First-principles data

According to transition-state theory on RPBE//r2SCAN+rVV10, the etch step (*Si)2(*SiH)Si(NH2) + HF(g) + HF(g) → (*Si)2SiF(NH2) + *SiH2 + HF(g) (HF breaking the Si-Si dimer bond, with a second HF as the proton's relay) on (2×1)-reconstructed Si(100) surface with one NH2/H pair on every dimer and all NH2 on the same side of the row (1.18 nm² slab model) (remark: r2SCAN+rVV10 missed its lab check on barriers; a higher saddle may lie on the way; the relay never takes the proton) has a decadic logarithm of the barrier-crossing rate constant in s⁻¹ from the adsorbed state at 25 °C of -14.2, a decadic logarithm of the barrier-crossing rate constant in s⁻¹ from the adsorbed state at 250 °C of -1.8 and a decadic logarithm of the barrier-crossing rate constant in s⁻¹ from the adsorbed state at 600 °C of 4.9.
At the transition-state theory on RPBE//r2SCAN+rVV10 level, the reaction O-SnMe3* + H2O → O-SnMe2(OH)* + CH4 (co-reactant's ligand exchange; following O-H* + SnMe4 → O-SnMe3* + CH4; the grafted Sn is bonded to one O of the surface) on OH-terminated α-cristobalite SiO2(101) with 4.9 OH nm⁻² as single silanols (lateral cell size 1.63 nm²) (remark: r2SCAN+rVV10 missed its lab check on barriers) shows a decadic logarithm of the unimolecular rate constant (s⁻¹) for reaction of the adsorbed complex at 300 °C of 1.8.
At the transition-state theory on HSE06-D3(BJ)//r2SCAN+rVV10 level, the reaction SiH2Cl* → SiH2* + Cl* (decomposition of an adsorbed fragment; the group's Cl moves to a surface Ge atom that is bonded to its site, and its Si atom bonds to a surface Ge atom that is bonded to its site) at neighbouring atoms of two dimers in one row (Ge-SiH2Cl and Ge-Cl) on otherwise uncovered germanium (001) surface with 2×1 periodicity (lateral cell area of 2.56 nm²) (remark: r2SCAN+rVV10 missed its lab check on barriers; the reference surface relaxed to a lower form) shows a base-10 logarithm of the barrier-crossing rate constant in s⁻¹ at 300 °C of 5.7, a base-10 logarithm of the barrier-crossing rate constant in s⁻¹ at 400 °C of 6.7 and a base-10 logarithm of the barrier-crossing rate constant in s⁻¹ at 500 °C of 7.5.
At the transition-state theory on r2SCAN+rVV10 level, the etch step (*N)2(*NH)Si(NH2) + HF(g) + H2O(g) → (*N)(*NH)SiF(NH2) + *NH + H2O(g) (HF breaking the Si-N back bond (to *N), with H2O as the proton's relay) on a-Si3N4 with 4.3 NH2/nm² and 4.3 NH/nm² (Si site with initial Si-N bond lengths of 1.71, 1.71, 1.81 and 1.85 Å, cleavage of the 1.81 Å bond, 1.16 nm² surface cell) (remark: this method missed its lab check on barriers; a lower path may exist; its edge-sharing tetrahedra may be unusually reactive; one patch of a glass that a learned potential made; one site of one small amorphous model; the surface is metastable, as it has a lower form) shows a decadic logarithm of the barrier-crossing rate constant in s⁻¹ from the adsorbed state at 25 °C of -9.1, a decadic logarithm of the barrier-crossing rate constant in s⁻¹ from the adsorbed state at 250 °C of 0.3 and a decadic logarithm of the barrier-crossing rate constant in s⁻¹ from the adsorbed state at 600 °C of 5.3.
According to transition-state theory on HSE06-D3(BJ)//r2SCAN+rVV10 with a ωB97M-V cluster correction, the etch step (*Ge)(*Si)(*SiH)GeF + HF(g) + H2O(g) → (*Ge)(*Si)GeF2 + *SiH2 + H2O(g) (HF breaking the Ge-Si dimer bond, with H2O as the proton's relay) on Si0.5Ge0.5(100)-(2×1), with one H on each dimer atom (at the Ge that starts bonded to F at 1.77, Si at 2.40, Si at 2.46 and Ge at 2.44 Å, whose 2.46 Å bond breaks, 1.22 nm² cell) (remark: r2SCAN+rVV10 missed its lab check on barriers; one random arrangement of the alloy) has a decadic logarithm of the barrier-crossing rate constant in s⁻¹ from the adsorbed state at 25 °C of -14.0, a decadic logarithm of the barrier-crossing rate constant in s⁻¹ from the adsorbed state at 250 °C of -2.8 and a decadic logarithm of the barrier-crossing rate constant in s⁻¹ from the adsorbed state at 600 °C of 3.1.
According to transition-state theory on r2SCAN+rVV10, the reaction MeOH → OMe* + H* (dissociative adsorption) on pristine wurtzite ZnO(10-10) (lateral cell area of 1.34 nm²) (remark: this method missed its lab check on barriers) has a log k (base 10, s⁻¹) referenced to the adsorbed state, T = 100 °C of 6.1, a log k (base 10, s⁻¹) referenced to the adsorbed state, T = 200 °C of 7.6, a log k (base 10, s⁻¹) referenced to the adsorbed state, T = 300 °C of 8.6 and a log k (base 10, s⁻¹) referenced to the adsorbed state, T = 400 °C of 9.3.
According to transition-state theory on RPBE//r2SCAN+rVV10, the etch step *ReO3 + *Cl → ReO3Cl(g) (the Re is an adatom, and takes Cl from the terrace) on Re(0001) with 5.7×10¹⁴ Cl/cm² on its terrace (A = 1.05 nm² per surface cell) (remark: not checked against measurements; a higher saddle may lie on the way; the products lie above the transition state) has a log10 of the first-order rate constant k (s⁻¹) for crossing the barrier at 25 °C of -10.1, a log10 of the first-order rate constant k (s⁻¹) for crossing the barrier at 250 °C of -0.5 and a log10 of the first-order rate constant k (s⁻¹) for crossing the barrier at 600 °C of 4.6.
At the transition-state theory on r2SCAN+rVV10 level, the ligand transfer F* + BCl3 → Cl* + BFCl2, which hands Cl to a top Al atom (originally bonded to 3 N and 3 F) on F-covered AlN(0001) having three F atoms for each four uppermost Al (A = 1.33 nm² per surface cell) (remark: this method missed its lab check on barriers; a higher saddle may lie on the way; the polar slab has an unscreened field; the products lie above the transition state) shows a common logarithm of the elementary-step rate constant in s⁻¹ at 150 °C, referenced to the adsorbed state of 7.1, a common logarithm of the elementary-step rate constant in s⁻¹ at 250 °C, referenced to the adsorbed state of 8.3 and a common logarithm of the elementary-step rate constant in s⁻¹ at 350 °C, referenced to the adsorbed state of 9.1.
According to transition-state theory on rev-vdW-DF2//r2SCAN+rVV10, the reaction O-H* + O-AlMe(OiPr)* → (O)2Al(OiPr)* + CH4 (later ligand exchange; following O-H* + AlMe2(OiPr) → O-AlMe(OiPr)* + CH4; the grafted Al is bonded to one O and one OH of the surface) on amorphous Ta2O5 with 4.7 OH per nm² (1.27 nm² cell) (remark: r2SCAN+rVV10 missed its lab check on barriers; may be largely strain; one patch of a glass that a learned potential made) has a base-10 logarithm of the barrier-crossing rate constant in s⁻¹ at 100 °C of 1.1, a base-10 logarithm of the barrier-crossing rate constant in s⁻¹ at 200 °C of 3.5, a base-10 logarithm of the barrier-crossing rate constant in s⁻¹ at 300 °C of 5.0 and a base-10 logarithm of the barrier-crossing rate constant in s⁻¹ at 400 °C of 6.1.
At the transition-state theory on HSE06-D3(BJ)//r2SCAN+rVV10 level, the etch step *Ga + *OH + HCl(g) + H2O(g) → *Ga-Cl + H2O(g) + H2O(g) (HCl turning OH into H2O, with H2O as the proton's relay) on GaN(0001), with OH on three in four of the top Ga atoms and H2O on the rest (1.05 nm² cell) (remark: not checked against measurements; a barrierless path may exist; the polar slab has an unscreened field; the products lie above the transition state; the saddle may be that of another motion; the surface is metastable, as it has a lower form) shows a lg(k/s⁻¹) at 25 °C, reactant state an intermediate of 2.2, a lg(k/s⁻¹) at 250 °C, reactant state an intermediate of 6.9 and a lg(k/s⁻¹) at 600 °C, reactant state an intermediate of 9.5.
According to transition-state theory on HSE06-D3(BJ)//r2SCAN+rVV10, the reaction O-AlMe(OiPr)* + N2O → O-Al(OMe)(OiPr)* + N2 (oxidant's insertion; following O-H* + AlMe2(OiPr) → O-AlMe(OiPr)* + CH4; the grafted Al is bonded to one O and one OH of the surface) on hydroxylated α-Al2O3(0001), with 15.3 bridging OH per nm² (lateral cell size 1.37 nm²) (remark: not checked against measurements) has a decadic logarithm of the unimolecular rate constant (s⁻¹) for reaction of the adsorbed complex at 300 °C of -4.3 and a decadic logarithm of the unimolecular rate constant (s⁻¹) for reaction of the adsorbed complex at 400 °C of -2.0.
At the transition-state theory on r2SCAN+rVV10 level, the reaction Et* → CH2=CH2* + H* (ligand's decomposition on a metal; following C2H6 → Et* + H) on pristine Ta(110) surface (lateral cell area of 1.23 nm²) shows a base-10 logarithm of the barrier-crossing rate constant in s⁻¹ at 100 °C of 10.5, a base-10 logarithm of the barrier-crossing rate constant in s⁻¹ at 200 °C of 11.1, a base-10 logarithm of the barrier-crossing rate constant in s⁻¹ at 300 °C of 11.5 and a base-10 logarithm of the barrier-crossing rate constant in s⁻¹ at 400 °C of 11.7.
According to transition-state theory on r2SCAN+rVV10, the reaction F* + SiF3* → SiF4 (ligand's removal by a reducing agent's fragment; following SiF4 → SiF3* + F*; the grafted Si is bonded to one Pt of the surface) on pristine Pt(111) surface (lateral cell area of 1.07 nm²) (remark: not checked against measurements; its electronic state is in doubt) has a base-10 logarithm of the barrier-crossing rate constant in s⁻¹ at 100 °C of 10.4, a base-10 logarithm of the barrier-crossing rate constant in s⁻¹ at 200 °C of 10.8, a base-10 logarithm of the barrier-crossing rate constant in s⁻¹ at 300 °C of 11.0 and a base-10 logarithm of the barrier-crossing rate constant in s⁻¹ at 400 °C of 11.2.
According to transition-state theory on HSE06-D3(BJ)//r2SCAN+rVV10, the reaction O-H* + YCp3 → O-Y(C5H5)2* + CpH (first ligand exchange) on hydroxylated bixbyite Y2O3(111) surface with a bridging OH density of 3.1 nm⁻² (lateral cell area of 1.94 nm²) (remark: r2SCAN+rVV10 missed its lab check on barriers; a higher saddle may lie on the way) has a log k (base 10, s⁻¹) referenced to the adsorbed state, T = 100 °C of 3.9, a log k (base 10, s⁻¹) referenced to the adsorbed state, T = 200 °C of 5.8, a log k (base 10, s⁻¹) referenced to the adsorbed state, T = 300 °C of 7.1 and a log k (base 10, s⁻¹) referenced to the adsorbed state, T = 400 °C of 8.0.